Task: estimate the ωB97M-V without VV10//ωB97X-D3(BJ) result for gaseous Mo(EtCp)(NO) (name: (ethylcyclopentadienyl)(nitrosyl)molybdenum) (remark: not checked against measurements; a ground state's spin is unsure).
Answer: mean static electronic polarizability 20.3 Å³

Q: What does harmonic transition-state theory on rev-vdW-DF2 give for CH₃C* + O* → CH₂C* + OH* on Mo(111) (remark: this method missed its lab check on barriers)?
A: The log10 of the forward rate constant in s⁻¹ (200 °C, per site at unit coverages) is 3.8, the log10 of the forward rate constant in s⁻¹ (300 °C, per site at unit coverages) is 5.3, the log10 of the forward rate constant in s⁻¹ (400 °C, per site at unit coverages) is 6.4 and the log10 of the backward rate constant in s⁻¹ (300 °C, per site at unit coverages) is 7.9.

Q: What does r²SCAN-D4//ωB97X-D3(BJ) give for gaseous InMe(vinyl) (name: methyl(vinyl)indium) (remark: not checked against measurements)?
A: The vertical ionization energy is 6.97 eV, the adiabatic ionization energy is 5.96 eV, the vertical electron affinity is 0.82 eV, the adiabatic electron affinity is 1.32 eV and the anion vertical detachment energy is 1.55 eV.

Task: estimate the PBEsol ΔSCF on r²SCAN+rVV10 geometries result for a surface Hf atom (bonded to 6 O, and to N of the adsorbate; 1.1 Å below the adsorbate-free surface's top heavy atom) beside intact adsorbed SiMe3(NHSiMe3) on clean monoclinic HfO₂(-111) slab (adsorbed at an areal density of 0.76/nm²) (remark: its lab check passed, but had no case like this; its calibration, in a metal, may not carry over; at best metastable, as a reacted form is lower; less sure for a transition metal in a compound).
Answer: core-level Hf 4f7/2 binding energy (from the vacuum level of the adsorbate-free surface, calibrated to one measured line) 21.38 eV